DFT results

With HSE06 on r2SCAN geometries, we obtain for a Ga atom (bonded to 5 O at 1.85 to 2.05 Å) in a-InGaZnO4 (low density, 5.53 g/cc) (quenched, defect-free, sample ID 5) (remark: such values missed their lab check; a learned potential made the glass) a nuclear quadrupole coupling constant C_Q of ⁷¹Ga of -22.8 MHz.